compound, symmetry, method, calculated density [g/cm^3], mean distance to the closest neighbouring atom [Å], cell parameter a [Å], length of lattice vector b [Å], unit-cell parameter c [Å], average distance from Cs to its 12 nearest neighbors [Å]
Tl2RbCsBrCl5, Imm2, GGA-PBEsol, 4.234, 2.839, 7.739, 7.889, 11.36, 3.960